Computed values

Compound, Space group, System, Functional, Remark, Surface formation energy [J/m^2]
chalcopyrite CdSnAs2(103) surface, -, -, r²SCAN+rVV10, -, 0.7
GaSn2Br5(213) surface, "I4/mcm, No. 140", -, r²SCAN+rVV10, -, 0.2
Cu2ZnS6, Pnnm, (100) surface, r²SCAN+rVV10, -, 0.6
Ca6N3IBr2(0001) surface, "P-3m1, No. 164", -, DFT (r2SCAN), -, 0.3
RuB(112) surface, "I4_1md, No. 109", -, DFT (r2SCAN), -, 2.6
ScSbS3(01-18) surface, "R3m, No. 160", -, r²SCAN+rVV10, -, 0.5
Ti7NbN8, P63/mmc, (10-10) surface, DFT (r2SCAN), -, 2.7
Sr3GeN2(102) surface, "P4/mbm, No. 127", -, DFT (r2SCAN), -, 0.8
LiCaMgAlS4(010) surface, "Pc, No. 7", -, DFT (PBEsol), -, 0.3
PbHfS3(001) surface, "Pnma, No. 62", -, r²SCAN+rVV10, -, 0.8
Cu2Mg5Cd3I18, P321, (10-11) surface, r²SCAN+rVV10, -, 0.2
Rb2Zn2Sb2I(103) surface, "I4/mmm, No. 139", -, DFT (r2SCAN), perhaps lowered by a distortion, 0.3
Ti2Ta(103) surface, "I4/mmm, No. 139", -, DFT-LDA, -, 2.0
ordered HgAs1.5P0.5(111) surface, "Pc, No. 7", -, DFT (r2SCAN), may be polar, 0.4
MgB2C2(100) surface, "Pbcn, No. 60", -, DFT (r2SCAN), may be polar, 1.7
ScAl7P8(100) surface, "P-4m2, No. 115", -, DFT (r2SCAN), -, 1.0
LaLuWB6, Pbam, (311) surface, DFT (r2SCAN), -, 2.2
Bi4Te5S, R-3m, (0001) surface, r²SCAN+rVV10, -, 0.1
SnSi2O6(100) surface, "C2/c, No. 15", -, DFT (r2SCAN), -, 1.1
YBiO4, P2/c, (110) surface, DFT (r2SCAN), -, 1.0
BaSr3In5Ga3Ge15(0001) surface, "R3, No. 146", -, DFT (r2SCAN), may be polar, 0.8
CaZn3O4(100) surface, "Pmn2_1, No. 31", -, DFT (r2SCAN), -, 1.0
MoRe2Os(101) surface, "Pmm2, No. 25", -, DFT (r2SCAN), -, 2.9
Ba2Ge, Pnma, (001) surface, DFT (r2SCAN), -, 0.4